Simulation summary

alpha-quartz SiO2 (P3221), F on O's site next to P on Si's site, charge +1, spin 1/2, about C1 symmetry | r2SCAN on HSE06 geometries (remark: this charge is never the stable one) | summed spin population Σρ(F) 0.00 electrons | summed spin population Σρ(O) 0.42 electrons | summed spin population Σρ(P) 0.57 electrons | summed spin population Σρ(Si) 0.01 electrons